elementary step HCl* → Cl* + H* on the Si-terminated NbSi2(10-12) surface bearing 5.2 pre-adsorbed Cl per nm², slab area 1.53 × 10⁻¹⁴ cm² per cell | rev-vdW-DF2 | Cl-H distance in the transition state (breaking bond) 1.51 Å | magnitude of the transition state's imaginary frequency (rigid slab) 528 cm-1 | net Bader charge on the adsorbate in the transition state -0.26 e | zero-point correction to the forward barrier -0.10 eV